Calculated properties

Task: estimate the optB88-vdW//rev-vdW-DF2 result for SiCl₃OH* on tetragonal MoSi₂(110) (Mo/Si termination) (remark: the same calculation in rev-vdW-DF2 missed its lab check on binding energies).
Answer: adsorption Gibbs free energy ΔG_ads(T, p) at T = 200 °C and p = 10 Pa, harmonic approximation -0.46 eV, adsorption Gibbs free energy ΔG_ads(T, p) at T = 300 °C and p = 10 Pa, harmonic approximation -0.20 eV and adsorption Gibbs free energy ΔG_ads(T, p) at T = 400 °C and p = 10 Pa, harmonic approximation 0.05 eV

Q: What does harmonic transition-state theory on rev-vdW-DF2 give for CH₃N(ads) → CH₃(ads) + N(ads) on the Co(0001) surface (remark: this method missed its lab check on barriers)?
A: The log10 kf(200 °C) in s⁻¹ is -2.6, the log10 kf(300 °C) in s⁻¹ is 0.2, the log10 kf(400 °C) in s⁻¹ is 2.1 and the log10 of the reverse rate coefficient in s⁻¹ per surface site at 300 °C, for unit coverages of the reacting species is 0.5.

Task: estimate the PBE0-D3(BJ)/SMD//B3LYP-D4 result for the reaction H₂O₂ + Ge(OH)₃(OGeF(OH)₂) → GeF(OH)₂(OOH) + Ge(OH)₄ in aqueous solution (1 M undissociated species in pure water, implicit solvent only) (remark: checked against only a few measurements).
Answer: reaction Gibbs energy ΔrG at 25 °C 19.3 kJ mol⁻¹

Task: estimate the r2SCAN+rVV10//rev-vdW-DF2 result for the reaction Al(C2H5)(MeCp)* → Al(MeCp)* + C2H5* on Al/Sc-terminated Al3Sc(111) (remark: this method puts whole depositions too far uphill).
Answer: reaction energy relative to isolated adsorbed species, without coadsorbate interactions -0.35 eV

Task: estimate the RPBE on r2SCAN geometries result for Si on Re's site at the I2 stacking fault on (0001) in Re in P63/mmc (remark: not checked against measurements; the reference site may not be converged).
Answer: E_seg at the site nearest the fault plane, negative for binding 0.261 eV and E_seg at the most stable site near the fault, negative for binding 0.004 eV

Q: What does hybrid DFT (HSE06) give for a N–N defect pair (NO–NO) in IGZO in No. 10 (Ga and Zn ordered in rows, charge +3, spin 1/2, on the O site with 2 Ga and 2 Zn at a mean 1.99 Å and the O site with 1 Ga and 3 In at a mean 2.15 Å, about Cs symmetry, nucleus: O with 1 Zn at 1.94 Å and 3 In at 2.14 to 2.30 Å, 2.76 Å from the atom with the most spin, mean of 2 alike)?
A: The ¹⁷O HFC principal value Aii (lowest in magnitude) is 2.58 MHz, the principal component of A(¹⁷O) with the second-largest magnitude is 3.07 MHz, the ¹⁷O principal hyperfine coupling constant (largest in magnitude) is -6.88 MHz and the core spin-polarisation contribution to A_iso(¹⁷O) is 2.56 MHz.

Q: What does r2SCAN+rVV10 give for the reaction Si-O + H2O → Si-OH + H-O of one molecule with one Si-O bond in SiO₂ glass (no molecule present yet, one scissile bond of 1.61 Å chosen for a low-energy TS, Si to be attacked linked to 4 O, leaving-group O linked to 2 Si at 132° to that bond) (remark: a learned potential made the glass)?
A: The net atomic charge on the attacked Si (Bader) is 3.25 e and the AIM charge on the departing oxygen atom is -1.63 e.

Task: estimate the ωB97M-V//ωB97X-D3(BJ) result for the gas-phase dissociation SiF(OMe)3⁺ → Si(OMe)3⁺ + F (remark: not checked against measurements).
Answer: energy of dissociation at 0 K 3.05 eV

Q: What does r2SCAN molecular dynamics give for the recoil ejection of Al from the surface of bare Al(100) (kick 25° from the outward normal at a random open azimuth to the Al atom, which has 8 Al-Al bonds to the surface and is outermost, 1.27 nm² cell at 0 K, one trajectory after a recoil of 5.666 eV)?
A: The Al height change z(9.88 fs) − z(0) is 0.56 Å, the Al height change z(18.82 fs) − z(0) is 1.05 Å, the Al height change z(28.19 fs) − z(0) is 1.54 Å, the Al height change z(38.02 fs) − z(0) is 2.02 Å, the Al height change z(50.18 fs) − z(0) is 2.57 Å and the Al height change z(61.33 fs) − z(0) is 3.01 Å.

Task: estimate the binary-encounter-Bethe (BEB) theory on Hartree-Fock orbitals with an ωB97M-V threshold result for gaseous WEtF5 (name: ethylpentafluorotungsten) (remark: not checked against measurements; Hartree-Fock's electronic state may differ from DFT's).
Answer: total electron impact ionisation cross-section at 12 eV 0.0713 Å², total electron impact ionisation cross-section at 15 eV 0.357 Å², total electron impact ionisation cross-section at 20 eV 1.71 Å², total electron impact ionisation cross-section at 30 eV 5.74 Å², total electron impact ionisation cross-section at 50 eV 10.1 Å² and total electron impact ionisation cross-section at 70 eV 11.9 Å²

Q: What does vdW-DF2 give for MeCHO adsorbed on bare Mo(110) (non-dissociative adsorption, θ = 0.89 nm⁻²)?
A: The length of the shortest adsorbate-to-surface O-Mo bond is 2.12 Å.

Q: What does RPBE//r2SCAN+rVV10 give for the etch step (*N)2(*NH)SiF + MeOH(g) → (*N)2SiF(OCH3)···*NH2 (MeOH adding across the Si-N back bond (to *NH)) on beta-Si₃N₄ (0001) surface bearing 6.0 NH₂ and 6.0 NH per nm² (1.50 nm^2 surface supercell) (remark: not checked against measurements)?
A: The pre-reaction adsorption energy, negative for a bound state is -0.07 eV and the E(product) − E(separated reactants) is 1.47 eV.